Simulation summary

* Al₉NbTi₂ in P3̄m1, no. 164: BEEF-vdW cell volume per atom 15.8 Å^3/atom
* RbGeP in R3m, no. 160: r2SCAN cell volume per atom 26.9 Å^3/atom